Simulation summary

With DFT-PBEsol, we obtain for LiSr2NSe in P4/mmm an extinction coefficient at 193 nm of 1.576. With r2SCAN+D3(BJ), we obtain for Na2PbOTe in P4/mmm (on the lattice of Na2CdOTe) (remark: doubtful) an extinction coefficient at 193 nm of 1.693. With DFT-PBEsol, we obtain for trigonal Mg₄SnZnO₆ in P-3m1, #164 an extinction coefficient at 193 nm of 0.937. Calculations on tetragonal Ca₂HfS₄ in I4/mmm, #139 with DFT-PBEsol yield an extinction coefficient at 193 nm of 1.594. With BEEF-vdW, we obtain for cubic CaHfIrAl in F-43m, #216 an extinction coefficient at 193 nm of 2.230. With DFT-r2SCAN, we obtain for tetragonal YSbO₂F₂ in P-4m2, #115 (remark: doubtful: two programs disagree under PBEsol) an extinction coefficient at 193 nm of 0.971. With WC, we obtain for cubic TlRbHgTe in F-43m, #216 an extinction coefficient at 193 nm of 0.800.